Calculated properties

Task: estimate the r2SCAN with semicore states result for an O atom (bonded to 2 In and 1 Zn at 1.93 to 2.11 Å) in low-density a-InGaZnO4 model with ρ = 5.53 g·cm⁻³ (quenched sample no. 3, free of defects) (remark: such values missed their lab check; a learned potential made the glass).
Answer: quadrupole coupling C_Q of ¹⁷O 5.21 MHz

Task: estimate the r2SCAN+rVV10 result for the reaction SiH3Cl → SiH3* + Cl* on Ge(100)-p(2×2) (bare surface, buckled dimers) (1.28 nm² of surface per supercell).
Answer: Si-Ge distance at the transition state (a bond that the reaction forms) 2.80 Å, Cl-Ge distance at the transition state (a bond that the reaction forms) 2.58 Å, Si-Cl distance at the transition state (a bond that the reaction breaks) 2.23 Å, lower bound on the transition state's imaginary frequency 100 cm-1 and zero-point correction to the transition-state energy (relative to the separated reactants) 0.02 eV

Task: estimate the PBEsol result for the point defect Pt_Ni in fcc Ni (remark: the same calculation in RPBE missed its lab check).
Answer: relaxation volume 5.6 Å³, slope of the formation energy with tensile biaxial strain in the (111) plane -112 meV/% and slope of the formation energy with tensile strain under uniaxial stress along [100] -22 meV/%

Task: estimate the rev-vdW-DF2 result for SiBrI adsorbed on the Si-terminated HfSi(210) surface (b < c < a).
Answer: shortest bond from adsorbate Br to surface Hf 2.76 Å, shortest bond from adsorbate Si to surface Hf 2.59 Å, shortest bond from adsorbate I to surface Hf 2.97 Å, Br-Si bond length within the adsorbate 2.47 Å and Si-I bond length within the adsorbate 2.70 Å

Task: estimate the r2SCAN+rVV10 result for the reaction O-H* + SiMe3(OEt) → O-SiMe3* + EtOH (first ligand exchange) on silanol-terminated SiO2(101) in the α-cristobalite structure, αOH = 4.9 OH/nm² (single silanols only) (slab model with a 1.63 nm² lateral cell).
Answer: Bader charge of the reacting H atom at the transition state 0.67 e and Bader charge of the reacting Si atom at the transition state 3.02 e

Q: What does r2SCAN+rVV10 give for a freestanding (001)-oriented HfO2 thin film 6 cation layers thick, cut from the ferroelectric orthorhombic Pca2_1 phase (polar c axis, 1 O²⁻ moved from the negative face to the positive face per 1×2 surface supercell of 52 Å²) (remark: not checked against measurements)?
A: The effective coordination number in cation layer 1 (counted from the polarization's positive face) is 4.8, the effective coordination number in cation layer 2 (counted from the polarization's positive face) is 6.6, the effective coordination number in cation layer 3 (counted from the polarization's positive face) is 6.9, the effective coordination number in cation layer 4 (counted from the polarization's positive face) is 6.7, the effective coordination number in cation layer 5 (counted from the polarization's positive face) is 6.2 and the effective coordination number in cation layer 6 (counted from the polarization's positive face) is 4.8.

Task: estimate the PBE0-D3(BJ)//ωB97X-D3(BJ) result for the gas-phase dissociative ionization e⁻ + IrH(chd) → Ir(chd) + H⁺ + 2 e⁻ (chd: 1,3-cyclohexadiene) (remark: not checked against measurements).
Answer: thermochemical threshold energy at 0 K 17.34 eV

Q: What does PBEsol + non-self-consistent spin-orbit coupling on rescaled r2SCAN geometries give for a free-standing 0.64 nm thick (110) film of IrAl (space group Pm-3m) (3 atomic layers, with 7.9 O atoms/nm² adsorbed in an ordered layer on the top face, 300 K, current along [1-10]) (remark: not checked against measurements)?
A: The ballistic conductance per width is 3.56 G₀/nm, the ballistic conductance per cross-sectional area is 0.435 ×10¹⁵ S/m², the ratio to the bulk's ballistic conductance per area is 1.42, the ratio to the bulk's conductivity (at the same constant relaxation time) is 0.667 and the ratio to the clean film's ballistic conductance (along the same crystal direction) is 0.695.